Simulation summary

## gamma-MoNi₃, +2.4% biaxial strain in the (001) plane, other dimensions held
DFT (PBEsol) results
theoretical bandgap energy: 0.00 eV

## C₄₄H₃₄N₂Se₆ (No. 2)
rVV10 results
volume per atom: 10.3 Å³ per atom